[scalar-relativistic r²SCAN] an isolated pair of neutral H and Sr atoms, lowest electronic state found, spin-unrestricted: expectation value of the S² operator with the atoms 0.25 Å apart = 0.75, expectation value of the S² operator with the atoms 0.3 Å apart = 0.75, expectation value of the S² operator with the atoms 0.35 Å apart = 0.75, expectation value of the S² operator with the atoms 0.4 Å apart = 0.75, expectation value of the S² operator with the atoms 0.45 Å apart = 0.76, expectation value of the S² operator with the atoms 0.5 Å apart = 0.76
[optB86b-vdW] parallel MoS2 bilayer whose stacking order changes from AbA BcB to AbA CaC as one layer slides over the other, stacking order: bottom → top, anions: uppercase (remark: not checked against measurements): lattice parameter fixed to that of the isolated monolayer = 3.161 angstrom, change in the electrostatic potential step (top vacuum minus bottom vacuum) = 118.3 mV, switchable out-of-plane polarization P_2D (half the absolute change in dipole per area) = 0.524 pC/m, C11 component of the monolayer's 2D stiffness tensor = 138.8 N/m, C12 component of the monolayer's 2D stiffness tensor = 32.5 N/m
[LAK on r²SCAN geometries] a-InGaZnO4, In atom (neighbours O at 2.06, 2.08, 2.11, 2.14 and 2.17 Å; nearest metal Ga at 3.07 Å; 3.7 Å from the defect) at an O vacancy (charge +1; the missing O was bonded to 1 In, 2 Ga and 1 Zn; nearest metals Ga at 1.8 Å, Zn at 2.1 Å, In at 2.3 Å, Ga at 2.3 Å and Ga at 3.4 Å) (remark: a learned potential made the glass; it may ionize in a larger cell; this form is never the stable one in HSE06): s-projected atomic spin population (PAW sphere) = 0.002 electrons, atomic p spin population (PAW sphere) = 0.000 electrons, spin-up minus spin-down d occupation in the atom's PAW sphere = 0.000 electrons
[r²SCAN] 4H-SiC (P63mc), P on C's site next to a vacancy of C, 4H polytype, charge +1, on the C site with 4 Si at 1.89 Å and the C site with 4 Si at 1.88 to 1.90 Å: Bader charge on a single Si atom at 1.4 Å from the defect centre = 1.72 e, average Bader charge of 2 Si atoms 2.4 Å from the defect center (lower-valued of 2 types at that distance) = 1.99 e, net Bader charge of one silicon atom located 2.4 Å from the center of the defect, for the higher-valued of 2 kinds of site there = 2.68 e, q_Bader(C) averaged over 2 atoms 2.7 Å from the defect center = -2.72 e, q_Bader(C) averaged over 2 atoms 2.8 Å from the defect center = -2.73 e, Bader charge on a single Si atom at 3.1 Å from the defect centre = 2.15 e
[B2GP-PLYP-D3(BJ)//ωB97X-D3(BJ)] the gas-phase dissociative ionization e⁻ + TiCpF → TiF⁺ + Cp + 2 e⁻ (remark: not checked against measurements): thermodynamic threshold (T = 0 K) = 11.42 eV
[CCSD(T)//ωB97X-D3(BJ)] ligand-exchange pathway from SnCl4 + Si2H6 to SnHCl3 + SiH3SiH2Cl in the gas phase (remark: not checked against measurements): enthalpy of reaction at 298 K = -12.3 kJ mol⁻¹
[r²SCAN] zinc-blende GaAs (F-43m), As on Ga's site, net spin 0 μB at charge +2 and 1 μB at charge +1 (remark: such values missed their lab check): photoluminescence linewidth at 0 K for recombination of a conduction-band electron with the defect in charge state +2 = 0.13 eV
[r²SCAN] Ba-doped monoclinic ZrO2 (P21/c) with Ba on 3.12% of cation sites and charge-compensating vacancies on 1.56% of O sites, on a (001) polar-phase template at +2% epitaxial strain, in its own energetically favored orientation, one Zr31BaO63 quasirandom configuration (remark: not checked against measurements): shortest lattice parameter of the pseudocubic cell = 5.176 angstrom, intermediate pseudocubic lattice constant = 5.182 angstrom, longest pseudocubic lattice parameter = 5.414 angstrom
[PBEsol] hcp Ru(0001) / D022 Al3Nb(112) junction, lower crystal first, 13:3 ratio of surface cells, max. strain 2%, 21° between close-packed directions of adjacent crystals (remark: the same calculation in r2SCAN missed its lab check; an idealized interface): work of adhesion between lower ruthenium and upper Al3Nb = 4.26 J/m²
[r²SCAN+rVV10//rev-vdW-DF2] dissociation of adsorbed AlCl3F into AlCl2F* and Cl* on Al-terminated Al3Ti(110) (remark: this method puts whole depositions too far uphill): reaction energy at infinite separation of the adsorbed species = -0.27 eV
[r²SCAN on r²SCAN+rVV10 geometries] bare monoclinic-phase HfO2 (-111) substrate, Si atom (in F3Si; bonded to 3 F, and to O of the surface) of reacted SiF4 (split into F3Si (on Hf and O) and F (on Hf)), adsorption density 0.76 nm⁻² (remark: other products may be lower): Q_Bader of Si (ground state) = 3.25 e, QTAIM charge of Si in the presence of the core hole, including the hole's charge = 3.55 e, core-hole-induced increase in the adsorbate's Bader electron count (overestimates CT) = 0.34
[rev-vdW-DF2] S adatom on Ru(0001), S coverage 1.7 atoms/nm², lowest-energy site: lowest of three vibrational eigenfrequencies with only the S atom free to move = 218 1/cm, ν_mid(S) (middle of 3 modes, fixed host) = 225 1/cm, S vibrational frequency (highest of three modes, frozen lattice) = 335 1/cm
[r²SCAN+rVV10] unsupported (101) nanosheet comprising 8 cationic layers of orthorhombic Pca21-Hf0.5Zr0.5O2, polar along c, Hf and Zr ordered in alternate layers, positive face with 4 adsorbed H2O minus 1 H⁺, negative face with 4 adsorbed H2O plus 1 H⁺, all per 37 Å² (remark: not checked against measurements; some molecules are loosely bound and turn easily; sensitive to the arrangement of H; the k-mesh can miss a band edge): Eea relative to the bulk conduction-band edge (positively polarised face) = 1.79 eV, χ (bulk CBM, P⁻ surface) = 0.46 eV
[CCSD(T)//ωB97X-D3(BJ)] gas-phase DEA reaction GeH3Br + e⁻ → GeH3⁻ + Br (remark: not checked against measurements): thermodynamic threshold (T = 0 K) = 1.86 eV
[r²SCAN+rVV10] rock-salt GaN co-doped with 25 at.% Mg and 25 at.% Si (cation basis), stress-free, Ga24Mg12Si12N48 SQS supercell, one configuration (remark: not checked against measurements): a-axis lattice parameter = 4.166 angstrom
[optB88-vdW//rev-vdW-DF2] Co(CO)3 on Si-terminated CoSi2(111) with 2.7 O atoms per nm² preadsorbed, surface cell area 1.12 nm² (remark: the same calculation in rev-vdW-DF2 missed its lab check on clean surfaces; the surface itself rearranges): ΔE_form (ref. Co(s), CH4(g), H2O(g), H2(g)) = 3.84 eV
[RPBE//rev-vdW-DF2] reaction 14 Mo(s) + Mo(CO)6(g) → 6 Mo2C(s) + 3 MoO2(s) (remark: this method missed its lab check, putting depositions too far uphill): ΔEel for the reaction = -7.84 eV, ΔG_rxn (200 °C, each gas at 1 bar) = -6.15 eV, ΔG_rxn (300 °C, each gas at 1 bar) = -5.75 eV, ΔG_rxn (400 °C, each gas at 1 bar) = -5.36 eV
[LAK on r²SCAN geometries] amorphous indium gallium oxide with an atomic In:Ga ratio of 3:1, In atom (bonded to 6 O; 3.93 Å from the defect) at interstitial H (charge +1; as a hydroxyl; nearest metals In at 2.6 Å, In at 2.7 Å, In at 2.8 Å, Ga at 2.9 Å and In at 3.5 Å) (remark: such values missed their lab check, which had only other elements; a learned potential made the glass): indium-115 quadrupolar coupling C_Q = -234 MHz
[r²SCAN ΔSCF on r²SCAN+rVV10 geometries] bare Ir(111) surface, O atom (bonded to C, and to Ir of the surface) of intact adsorbed EtCOOH, adsorption density 0.98 nm⁻² (remark: its lab check passed, but had no case like this): O 1s binding energy (referenced to the Fermi level, calibrated to one measured line) = 532.13 eV
[RPBE-D3//r²SCAN+rVV10] SiMe3(NMe2) adsorbed on bare bixbyite In2O3(111), molecular adsorption, coverage 0.56 nm⁻² (remark: not checked against measurements): binding energy to the surface (negative if bound) = -1.06 eV
[r²SCAN+rVV10//rev-vdW-DF2] splitting of surface-bound Ta(CH3)3(NH3)Cl2 into surface-bound Ta(CH3)3Cl2 and NH3 on the nitrogen-terminated (10-11) face of the epsilon phase of TaN (remark: this method puts whole depositions too far uphill): reaction energy at infinite separation of the adsorbed species = -1.11 eV
[r²SCAN on r²SCAN+rVV10 geometries] bare Cu(111), N atom (bonded to 2 C) of intact adsorbed 1,2,4-triazole, coverage 1.14 per nm² (remark: a charge-transfer final state, so the main line may lie higher): QTAIM charge of N in the presence of the core hole, including the hole's charge = -1.16 e, core-hole-induced increase in the adsorbate's Bader electron count (overestimates CT) = 0.64
[r²SCAN-D4//ωB97X-D3(BJ)] F atom loss from gaseous BaF2 to form BaF (remark: not checked against measurements): BDE(0 K) = 6.07 eV
[ωB97M-V//ωB97X-D3(BJ)] gas-phase dissociation CH2FCF3⁻ (much stretched) → CF3CH2 + F⁻, parent molecule: 1,1,1,2-tetrafluoroethane (remark: not checked against measurements; the ion is at best metastable): dissociation energy at 0 K = 0.81 eV
[r²SCAN-D4//ωB97X-D3(BJ)] gas-phase dissociation MeN=CH2 → H2CN + CH3, parent molecule: N-methylmethanimine (remark: not checked against measurements): BDE(0 K) = 2.75 eV
[r²SCAN+rVV10] hydrogenated amorphous silicon carbon nitride (SiCN:H) with 21 at.% H (model composition Si46N32C26H28), one N2 molecule, most favorable site in one cell, center to nearest glass atom 1.79 Å before insertion, shortest contact after insertion 2.41 Å for N–H, no thermal motion (remark: the glass is a bond-switching model; bonds of the glass change; for the intact gas, which may also react with the glass; counted from a lower form of the glass): highest harmonic eigenfrequency of the guest with the glass immobilised = 2470 1/cm, harmonic wavenumber ν̃ of the 2nd highest guest mode in a rigid glass matrix = 130 1/cm, 3rd highest harmonic frequency of the guest (host atoms fixed) = 110 1/cm, harmonic wavenumber ν̃ of the 4th highest guest mode in a rigid glass matrix = 90 1/cm, harmonic wavenumber ν̃ of the 5th highest guest mode in a rigid glass matrix = 70 1/cm
[r²SCAN with HSE06 band edges] hexagonal La2O3, palladium dopant on a lanthanum site, growth conditions chosen to minimise the dopant's formation energy, chemical potentials of -0.51 eV (Pd) and -7.53 eV (La) referenced to the elements (remark: not checked against measurements): formation energy at the VBM for charge state -3 = 10.10 eV, formation energy (EF = Eg/2) = 0.91 eV
[PBEsol on HSE06 geometries] β-Ga2O3 (#12), vacancy–silicon complex (Va(Ga)–Si(Ga)), charge -1, spin 1/2, on the Ga site with 4 O at a mean 1.84 Å and the Ga site with 4 O at a mean 1.84 Å, about Cs symmetry, nucleus: Ga with 6 O at 1.91 to 2.12 Å, 2.01 Å from the atom with the most spin (remark: this charge is never the stable one; the isotropic part lacks core polarization): Fermi contact term for ⁶⁹Ga = -71.7 MHz, Ga-69 dipolar hyperfine constant A_dip (A∥ = A_iso + 2A_dip) = 0.33 MHz
[r²SCAN] GaP (#216), (111) intrinsic stacking fault, 3% out-of-plane compression, with work against the resulting constant stress counted in the energy, periodic array with 52 Å spacing (remark: not checked against measurements; a shift away from the gap comes only from the repetition): calculated band-gap shrinkage = 0.061 eV, valence band maximum relative to that of the perfect crystal = -0.010 eV, conduction-band-edge shift with respect to the defect-free crystal, ΔE_CBM = -0.071 eV
[rev-vdW-DF2] subsurface interstitial P under the Si-terminated MnP-type RhSi(011) surface, axes b < a < c, 1.3 P atoms/nm², most stable site 2.15 to 4.3 Å deep (remark: this method missed its lab check on pure metals; a whole plane shifted sideways, so it may depend on the slab's size; metastable, as a structure with a displaced host atom lies lower): absorption energy of P relative to PH3(g) − 3/2 H2(g) (negative = exothermic) = 2.06 eV, energy with respect to surface-adsorbed P = 3.00 eV
[ωB97M-V//r²SCAN+rVV10] amorphous SiO2 with 4.1 OH per nm², inhibitor layer of HCOOH (bound by HCOOH + OH* → CHO2* + H2O), 1.45 nm² cell (remark: r2SCAN+rVV10 missed its lab check on layers' densities and losses; one patch of a glass that a learned potential made; the full layer is unfavourable at 200 °C and 100 Pa; the slab has a lower form): saturation coverage θ_sat (filled until no sites remain or further molecules gain over 0.6 eV less than the first) = 4.1 molecules per nm²
[RPBE//PBE0-D3(BJ)] gas-phase reaction Co(CH2CHCH2)(CO)3 → Co(CH2CHCH2)(CO)2 + CO (remark: the same calculation in ωB97M-V missed its lab check): reaction enthalpy at 298 K = 90.4 kJ mol⁻¹